| Compound | Space group | Case | Theory | Remark | Electron effective mass [m_e] |
|---|---|---|---|---|---|
| CdAl2O4 | Fd-3m | keeping the ZnAl2O4 lattice | DFT (LDA) | - | 0.36 |
| YAlBN3 | P3m1 | - | DFT (r2SCAN) | - | 0.26 |
| Hf2SnGeO8 | Cmmm | +0.75% biaxial strain in the (010) plane | DFT (PBEsol) | - | 0.32 |
| ordered PbS0.2Te0.8 | I4/mmm | (001) biaxial strain, ε = +2% | DFT (r2SCAN) | - | 0.24 |
| ordered In1.25Ga0.75O3 | P1 | (001) biaxial strain, ε = +1% | DFT (PBE) | - | 0.14 |
| pyrochlore Pb2Ta2O7 | Fd-3m | at 12 GPa | AM05 | - | 0.92 |
| NbN | I4_1md | - | DFT (PBEsol) | doubtful: the gap is so narrow that the bands may be inverted | 0.46 |
| Hf3ZrO8 | Pmm2 | - | GLLB-SC | - | 1.19 |
| CsAsCl4 | Cmmm | - | DFT (PBEsol) | doubtful | 0.74 |
| MgB2ZrO6 | R-3 | (0001) biaxial strain, ε = -2.25% | DFT (PBE) | doubtful | 2.59 |
| Mg4AlNbO8 | I-4 | +1.12% shear strain between [001] and [100] | DFT (PBE) | - | 0.43 |
| Sn2SiGeO8 | Pmmn | - | DFT (PBEsol) | - | 0.23 |
| InGa2AlAs4 | Cm | +0.75% axial strain in the [001] direction | DFT (PBE) | - | 0.05 |
| CaCd2P2 | P-3m1 | at 6 GPa | DFT (PBE) | - | 0.15 |
| Sn3Ge3N8 | C2 | - | GLLB-SC | - | 0.16 |
| ordered TlCl0.5I0.5 | Amm2 | - | WC | - | 0.52 |
| ordered AlP0.75As0.25 | R3m | [0001], [11-20] shear strain component = +3% | PBE+D3(BJ) | - | 0.33 |
| Cs2TiCl6 | Fm-3m | pressurized to 1.5 GPa | TASK | - | 3.01 |
| YInF6 | P4/mmm | - | DFT (LDA) | - | 0.56 |
| Ca3ZnO4 | R-3m | - | DFT (r2SCAN) | - | 0.49 |
| ZnCdSeTe | Pmm2 | - | PBE+D4 | - | 0.07 |
| InAl3Sb2As2 | C2 | - | DFT (PBEsol) | - | 0.08 |
| PAsO4 | Pnma | biaxially strained by -2.4% in the (001) plane, cell otherwise fixed | r²SCAN+rVV10 | - | 1.13 |
| MgSnN2 | P-4m2 | - | revPBE | - | 0.12 |
| VAsO5 | P-1 | (001) biaxial strain, ε = +1% | PBE+D3(BJ) | doubtful | 5.82 |
| Ag2LiScCl6 | Fm-3m | pressurized to 4.5 GPa | DFT (PBE) | - | 0.34 |
| ordered Hf0.25Ti0.75O2 | Cm | (010) biaxial strain, ε = +2.4% | GFN1-xTB (tight binding) | doubtful | 2.81 |
| ZnSiN2 | R-3m | - | DFT (PBE) | - | 0.43 |
| BeSeO4 | I-4 | - | DFT (LDA) | - | 0.73 |
| ordered Ge0.5Si0.5O2 | P-42_1m | (100) biaxial strain, ε = +2.4% | DFT (PBEsol) | - | 0.31 |
| antifluorite Li2Te | Fm-3m | at 1 GPa | r²SCAN+D3(BJ) | - | 0.34 |
| ScCu2GaO4 | P-3m1 | pressurized to 3 GPa | DFT (PBEsol) | - | 0.48 |